PtVS2Se2 (C2/m) by r2SCAN+D3(BJ) → density of states within about 0.4 eV of the Fermi level 0.345 states/eV per atom, spin polarisation near the Fermi level 58.06 %, largest spin moment on one atom 1.267 μB
SnInNi6 (P-6m2), neutral In_Ni defect (site 1 of 2), 24-atom host supercell by LDA → density of states within about 0.4 eV of the Fermi level 0.763 states/eV per atom